PBEsol at r²SCAN's lattice gives the B_Ge-P_Ge complex in zincblende SiGe (ordered alloy, q = 0, point group Cs) a mean distance from B to 4 Si neighbours (for the defect's B, 64-site cell, one k-point) of 2.095 Å and a mean distance from P to 4 Si neighbours (for the defect's P, 64-site cell, one k-point) of 2.383 Å.
DD-PBE0 on HSE06 geometries predicts that the As_Si-Mg_Si complex in 4H-carborundum (4H polytype, charge 0, spin 1/2, on the quasi-cubic site of Si and the quasi-cubic site of Si, about C1 symmetry, nucleus: Si with 4 C at 1.85 to 1.89 Å, 1.85 Å from the atom with the most spin, the higher in isotropic coupling's size of 2 such) has a net spin on the atom (in its Voronoi cell) of 0.003 electrons.
HSE06 gives diffusion of the C_O-V_O complex in α-quartz germanium oxide (path: the lowest for long-range travel, charge 0) (remark: a rival form or path lies close; not checked against measurements) a migration volume (positive if pressure raises the barrier) of 8.7 Å³.
HSE06-D3(BJ)//r²SCAN+rVV10 predicts that the reaction O-AlMeCl* + H2O → O-AlCl(OH)* + CH4 (co-reactant's ligand exchange; following O-H* + AlMe2Cl → O-AlMeCl* + CH4; the grafted Al is bonded to two O and one OH of the surface) on hydroxylated m-ZrO2(001) with 7.5 bridging OH per nm² (1.07 nm² surface cell) has a lowest unoccupied level of the slab (after the step, with any gaseous product gone, relative to vacuum) of -2.80 eV.
r²SCAN with spin–orbit coupling + Boltzmann transport with a constant mean free path predicts that YPtGe2 [Immm] (r²SCAN geometry, a < b < c setting) (remark: not checked against measurements) has a transverse orbital magnetoresistance Δρ/ρ (averaged over three axes, with field times mean free path at 100 T nm) of 2.3 %, a transverse orbital magnetoresistance Δρ/ρ (averaged over three axes, with field times mean free path at 1000 T nm) of 62 %, a longitudinal orbital magnetoresistance Δρ/ρ (averaged over three axes, with field times mean free path at 100 T nm) of 1.1 % and a longitudinal orbital magnetoresistance Δρ/ρ (averaged over three axes, with field times mean free path at 1000 T nm) of 26 %.
rev-vdW-DF2//r²SCAN+rVV10 gives the reaction Al(OiPr)3* → Al(OiPr)3(g) at the added Al atom (originally bonded to 5 F) on α-AlF3(01-12) with one extra AlF3 formula unit (surface unit cell of 1.92 nm²) (remark: not checked against measurements) a desorption energy of the etch product of 4.20 eV.
PBEsol gives Sb at the coincidence-site-lattice (CSL) interface of Cu(111) and trigonal Ta2N(0001) with Ta termination (Γ = 1/0.72 atoms/nm², 13:9 interface supercell, twisted by 13.9°, Ta2N lattice strained -1.2% and -1.2%) (remark: not checked against measurements; an idealized interface, with no sites tried inside the Ta2N) a segregation energy from a substitutional site in bulk Cu (negative if bound) (most stable site) of -0.29 eV.
PBEsol gives amorphous W72N18O10 (melt-quenched) (remark: a learned potential made the glass) a density of 16.8 g/cm³.
r²SCAN gives a Zn atom (bonded to 4 O; 3.67 Å from the defect) at an O vacancy holding one H (charge -1; as H on metal; the missing O was bonded to 2 Ga and 1 Zn; nearest metals Ga at 1.5 Å, Ga at 1.5 Å, Zn at 2.0 Å, Zn at 3.8 Å and In at 3.8 Å) in amorphous InGaZnO4 (remark: not checked against measurements; a learned potential made the glass; metals trap two of the electrons, and in HSE06 such forms are almost never as stable as charge +1; without the cell's charged background, about 0.2 eV higher per unit of positive charge; with the core hole its sign may differ) an initial-state Zn 1s binding-energy shift (relative to its element's mean in the defect-free film) of -0.39 eV and an initial-state Zn 1s binding-energy shift (relative to the same atom without the defect) of 0.04 eV.
HSE06 gives the Mg_Al-Zr_Al complex in 2H-aluminium nitride (charge -1, spin 1/2, about Cs symmetry, nucleus: N with 3 Al at 1.84 to 1.88 Å and 1 Zr at 2.13 Å, 2.13 Å from the atom with the most spin, mean of 2 alike) an isotropic ¹⁴N hyperfine coupling a of -1.06 MHz, an axial ¹⁴N hyperfine coupling b (A∥ = a + 2b) of 1.69 MHz, a quadrupole coupling eQVzz/h of ¹⁴N of -0.73 MHz, a field-gradient asymmetry η of 0.63, a net spin on the atom (in its Voronoi cell) of 0.047 electrons and a net p spin on the atom (in its PAW sphere) of 0.008 electrons.
r²SCAN+rVV10 gives an M-phase (P21/c) HfO2 (111) film with 6 layers of metal ions and vacuum on both sides (clean, 1 La-for-Hf substitution and 1 H interstitial per surface cell of 49 Å², dopants in the second cation layer) (remark: not checked against measurements) a mean change on doping in the bond vectors of cation layer 1 (counted from the face near the dopants) of 1.00 Å, a mean change on doping in the bond vectors of cation layer 2 (counted from the face near the dopants) of 0.40 Å, a mean change on doping in the bond vectors of cation layer 3 (counted from the face near the dopants) of 0.08 Å, a mean change on doping in the bond vectors of cation layer 4 (counted from the face near the dopants) of 0.02 Å, a mean change on doping in the bond vectors of cation layer 5 (counted from the face near the dopants) of 0.00 Å and a mean change on doping in the bond vectors of cation layer 6 (counted from the face near the dopants) of 0.00 Å.
PBEsol predicts that rhodium aluminide [Pm-3m] ([111] tensile deformation with full transverse and shear relaxation) has a true tensile stress (at 15% tensile strain) of 21.1 GPa.
DD-r²SCAN predicts that P on Si's site next to a vacancy of Si in ZrSiO4 [I41/amd] (in its lowest form at each charge) (remark: not checked against measurements) has a transition level above valence band (0/-3) of 3.26 eV, a pressure coefficient of the transition level's height above the valence band (0/-3) of 14 meV/GPa and a pressure coefficient of the transition level's depth below the conduction band (0/-3) of 13 meV/GPa.
r²SCAN on HSE06 geometries predicts that Cr on La's site in hexagonal La2O3 [P-3m1] (charge 0, spin 3/2, about Cs symmetry, nucleus: La with 7 O at 2.37 to 2.77 Å, 3.89 Å from the atom with the most spin, mean of 2 alike) has a net spin on the atom (in its Voronoi cell) of 0.006 electrons.
PBE0-D3(BJ)/SMD//B3LYP-D4 gives Si–N hydrolysis at Si(NH2)2-NH in cyclic Si(NH2)2NH(SiH2NH)3 (silicon nitride cluster model, aq, H3PO4-assisted) (3 additional explicit H₂O, etchant at 1 mol L⁻¹, associative reaction path) (remark: this method missed its lab check) a Gibbs energy of the third intermediate relative to the separated reactants (adduct, 25 °C) of -20.5 kJ/mol, a Gibbs energy of the fourth intermediate relative to the separated reactants (adduct, 25 °C) of -30.5 kJ/mol, a Gibbs energy of the fifth transition state relative to the separated reactants (Si-O breaks, 25 °C) of 2.6 kJ/mol, a Gibbs energy of the fifth intermediate relative to the separated reactants (adduct, 25 °C) of -59.7 kJ/mol, a Gibbs energy of the sixth transition state relative to the separated reactants (H transfer, 25 °C) of -37.6 kJ/mol and a Gibbs energy of the sixth intermediate relative to the separated reactants (adduct, 25 °C) of -41.7 kJ/mol.
B2GP-PLYP-D3(BJ)//ωB97X-D3(BJ) predicts that the gas-phase dissociative ionization e⁻ + PdCpH → PdCp + H⁺ + 2 e⁻ (remark: not checked against measurements; a structure keeps a stray imaginary mode) has a thermochemical threshold energy at 0 K of 16.13 eV.
HISS + transition-state theory with a kT/h prefactor gives an O vacancy in the interface region of SiO2 on Si(001), model 3 (5.7 Å into the amorphous SiO2 from interface 1, total charge 0, reaction: Si-Si + NH3 → Si-NH2 + H-Si) (remark: one path at one site in one model; an end point may not be fully relaxed; may include a change elsewhere in the stack; not checked against measurements) a log10 of the zero-point-corrected forward rate per second (at 125 °C) of 3.0, a log10 of the zero-point-corrected forward rate per second (at 400 °C) of 7.3, a log10 of the zero-point-corrected reverse rate per second (at 125 °C) of -18.9 and a log10 of the zero-point-corrected reverse rate per second (at 400 °C) of -5.7.
ωB97X-D3(BJ) gives the reactant complex (RC) of the protolysis RuO(NH2)F3(g) + NH3(g) → RuO(NH2)2F2(g) + HF(g) (singlet state) a Ru-F distance (bond that the reaction breaks) of 1.90 Å, a Ru-F Mayer bond order (bond that the reaction breaks) of 0.73, a H-N distance (bond that the reaction breaks) of 1.02 Å, a H-N Mayer bond order (bond that the reaction breaks) of 0.97, a Ru-N distance (bond that the reaction forms) of 2.21 Å and a Ru-N Mayer bond order (bond that the reaction forms) of 0.46.
r²SCAN gives an H atom (of a hydroxyl; nearest O at 1.014 and 1.52 Å; its O has Ga at 1.86 Å (which has 5 O), Ga at 1.96 Å (6 O)) at an O vacancy holding two H (charge +2; as one H on metal and a hydroxyl; the missing O was bonded to 1 In and 2 Ga; nearest metals Ga at 1.8 Å, Ga at 2.0 Å, In at 2.6 Å, In at 3.3 Å and In at 3.3 Å) in amorphous ternary oxide containing indium and gallium in a mole ratio of 2 to 1 (remark: such values missed their lab check, which had only other elements; a learned potential made the glass; includes a lasting rearrangement of the glass) a quadrupole coupling C_Q of ²H of 0.157 MHz and a field-gradient asymmetry η of 0.17.
LAK on r²SCAN geometries gives an O atom (bonded to 4 Ga at 1.87 to 2.18 Å) in amorphous ternary oxide containing indium and gallium in a mole ratio of 1 to 5 (defect-free, melt-quenched sample 8) (remark: such values missed their lab check; a learned potential made the glass) a quadrupole coupling C_Q of ¹⁷O of -2.50 MHz.
PBE0-D3(BJ)//ωB97X-D3(BJ) gives gaseous GeMe3(NiPr2) (name: (diisopropylamino)trimethylgermane) (remark: not checked against measurements) a vertical ionization energy of 7.15 eV and an adiabatic ionization energy of 6.76 eV.
optB86b-vdW gives a 4-layer stack of GaS in AbbA BccB AbbA BccB stacking (sites lettered from the bottom, anions in capitals) (remark: not checked against measurements; this method probably binds layers somewhat too strongly) an interlayer binding energy (per interface) of 19.26 meV/Å².
r²SCAN+rVV10 gives Pca2₁ HfO2 with 6.25% In on cation sites, compensated by vacancies on 1.56% of O sites ((001) thin film, in-plane biaxial strain -2%, one Hf30In2O63 quasirandom supercell, homogeneous ferroelectric switching with the path passing through the tetragonal polymorph) a volume per cation site (at the transition state) of 32.35 Å³ and a calculated band gap (at the transition state) of 4.11 eV.
r²SCAN on r²SCAN+rVV10 geometries gives one triplet O2 molecule in Al3O3N (amorphous) (remark: not checked against measurements; a learned potential made the glass; the search can miss sites where the gas takes an electron or reacts; for the intact gas, which may also react with the glass; may be too low, as a cell with no path isn't counted; in some cells the gas reacts beyond the saddle, or the gas is partly an ion, which semilocal DFT favours, or some of the gas's spin passes to the glass, or another electronic state may be lower, or the barrier is only a lower bound for its path, or a lower path may be missing) a barrier to diffusion (highest point of the easiest path through the glass, relative to the lowest site, median over 4 cells) of 3.28 eV.
PBEsol on HSE06 geometries gives Co on Ti's site in anatase TiO2 [I41/amd] (charge +1, spin 1, about Cs symmetry, nucleus: Co with 6 O at 1.77 to 1.94 Å, part of the defect and with the most spin) (remark: a lower, rearranged state exists; another electronic state than HSE06's) a net spin on the atom (in its Voronoi cell) of 1.054 electrons.
HSE06 on r²SCAN geometries gives cleavage on the (111) plane of AlAs [F-43m] (with a stepped cut in a cell of 8.03 × 8.03 Å at 60°) (remark: not checked against measurements; may depend on the slab's thickness) a relaxed work of separation (both faces together, for the lowest structure found in r2SCAN) of 1.969 J/m².
rev-vdW-DF2 gives the reaction RhF6* → RhF5* + F* on Rh(111) precovered with 9.9 H per nm² (1.01 nm² cell) a Rh-F distance in the transition state (breaking bond) of 2.67 Å, a magnitude of the transition state's imaginary frequency (rigid slab) of 66 cm-1, a net Bader charge on the adsorbate in the transition state of -1.45 e and a zero-point correction to the forward barrier of -0.02 eV.
HSE06 on r²SCAN geometries gives an O atom (bonded to 1 In and 3 Zn; to 1 In and 2 Zn without the defect; 2.84 Å from the defect) at an O vacancy holding two H (charge 0; as two H on metals; the missing O was bonded to 2 In and 1 Zn; nearest metals Zn at 1.8 Å, In at 1.9 Å, In at 2.4 Å, In at 3.1 Å and Zn at 3.6 Å) in amorphous ternary oxide containing indium and zinc in a mole ratio of 1 to 2 (remark: such values missed their lab check; a learned potential made the glass) a quadrupole coupling C_Q of ¹⁷O of 3.70 MHz.
r²SCAN+rVV10 predicts that the reaction MeOH → OMe* + H* (dissociative adsorption) on bare GaN(10-10) surface (surface cell area 0.99 nm²) (remark: this method missed its lab check on barriers; no saddle was found; the barrier from the intact adsorbed state is unknown) has an activation barrier (from the start of the path) of 0.00 eV.
HSE06 gives the Sn_C-C_i complex in carbon [Fd-3m] (minimum-energy configuration at every charge state) (remark: depends on the cell's size; the spin is unsure) a transition level above the valence band top at a hydrostatic volume change of -1.5% (+1/0) of 1.157 eV, a transition level above the valence band top at a hydrostatic volume change of +1.5% (+1/0) of 1.108 eV, a transition level above the valence band top at -2% biaxial strain in the (001) plane in the most favourable orientation (+1/0) of 0.921 eV, a transition level above the valence band top at +2% biaxial strain in the (001) plane in the most favourable orientation (+1/0) of 0.787 eV, a transition level above the valence band top at -1% strain under uniaxial stress along [110] in the most favourable orientation (+1/0) of 1.052 eV and a transition level above the valence band top at +1% strain under uniaxial stress along [110] in the most favourable orientation (+1/0) of 1.086 eV.
rev-vdW-DF2 predicts that 6-layer MoS2 stacked AbA BcB CaC BcB CaC AbA from bottom to top (atomic planes listed from the bottom, A/B/C for anions and a/b/c for cations) (remark: not checked against measurements) has a spacing between the facing atomic planes of layers 1 and 2 (from the bottom) of 3.016 Å, a spacing between the facing atomic planes of layers 2 and 3 (from the bottom) of 3.015 Å, a spacing between the facing atomic planes of layers 3 and 4 (from the bottom) of 3.016 Å, a spacing between the facing atomic planes of layers 4 and 5 (from the bottom) of 3.016 Å and a spacing between the facing atomic planes of layers 5 and 6 (from the bottom) of 3.016 Å.
r²SCAN gives a Zn atom (bonded to 4 O; 3.90 Å from the defect) at interstitial H (charge -1; as H on metal; nearest metals Zn at 1.6 Å, Zn at 1.7 Å, Ga at 3.2 Å, Ga at 3.2 Å and Ga at 3.5 Å) in amorphous Ga-Zn oxide (Ga:Zn = 1:1) (remark: such values missed their lab check; a learned potential made the glass; usually not the lowest form at this charge; includes a lasting rearrangement of the glass) a quadrupole coupling C_Q of ⁶⁷Zn of 25.2 MHz and a field-gradient asymmetry η of 0.32.